Computed values

At the PBEsol level, the (101̄0) facet of Sc₂InN₃ (space group P3̄m1) (t_film = 8.4 Å) shows a calculated band-gap energy of 0.26 eV.